formula & system & theory & remark & relative TS energy ΔE$_{TS}$ (w.r.t. the gas-phase reactant and guest-free glass) [eV] \\
\hline
amorphous-phase As$_{2}$Se$_{3}$ & reaction As-As + HCl → As-Cl + H-As of one molecule with one As-As bond, minimum over the sampled bonds of this type & r²SCAN on r²SCAN+rVV10 geometries & barely checked against measurements; a learned potential made the glass; probably about 0.2 eV too low, to judge by coupled cluster on molecules; a higher saddle may lie on the way & 0.83 \\
amorphous SiBCN with 8% H (modelled as Si28B24N54C8H10) & reaction Si-C + CH3OH → Si-OCH3 + H-C of one molecule with one Si-C bond, at one 1.9 Å bond picked as typical, with the attacked Si bonded to 3 N and 1 C, and the leaving C to 2 B and 2 Si at angles of 99°, 107° and 119° to the bond & r²SCAN+rVV10 & barely checked against measurements; the glass is a bond-switching model; other bonds change too; this glass's gap and easiest reactions may be those of defects; probably about 0.2 eV too low, to judge by coupled cluster on molecules; the highest of 2 saddles & 6.05 \\